Computed values

crystal, space group, functional, magnetic polarization J [T], DOS spin polarization at EF [%]
Ni6RhCu, Fmmm, DFT (r2SCAN), 0.68, -72